Simulation summary

4H-SiC (P63mc), arsenic-hydrogen pair (As_Si–H_i), Si site with quasi-cubic stacking, spin magnetic moments of 1 μB in the +1 charge state and 0 μB in the 0 charge state, with the 0 state in a metastable atomic configuration / HISS (remark: one charge is never the lowest (negative U); this method missed its lab check) / transition level above valence band (+1/0) 1.61 eV / transition level below conduction band (+1/0) 2.07 eV